formula; symmetry; system; method; remark; result
monoclinic Ga2S3; Cc; Sb substituting for Ga (site 1 of 2), 1 in 24; PBEsol+D3; doubtful: it includes the strain energy of another functional's geometry; substitutional energy 2.08 eV
rhombohedral ZnSnO3; R32; neutral interstitial tin, simulation box of 40 atoms; DD-r2SCANH; -; theoretical HOMO-LUMO gap 2.215 eV
monoclinic TaSiC2; Cm; silicon-site germanium (site 1 of 2), on 1 of 12 sublattice sites; optB88-vdW; doubtful: it includes the strain energy of another functional's geometry; substitutional energy 1.51 eV
CoNi2; -; (001) film, thickness ≈ 12 Å, indexed as {111} in the underlying cubic cell, Cu substituted for the outermost Ni; HSE; -; theoretical band-gap energy 0.00 eV
Tl5Br3I2; C2/m; neutral Br vacancy (6-fold site), 30-atom cell, from the pure elements; r²SCAN; -; E_f 3.27 eV
monoclinic Ni2PtF8; C2/m; (0 0 1)-oriented surface, 8.3 Å thick; HSE; not the ground state; IP 9.03 eV
rhombohedral CdCN2; R-3m; (11-20)-oriented surface, 15.9 Å thick; LDA; doubtful: it includes the strain energy of another functional's geometry; surface energy σ 0.59 J m-2
tetragonal K2MnI5; I4mm; (1 0 0)-oriented surface, 8.3 Å thick; r2SCAN+rVV10; -; IP 6.13 eV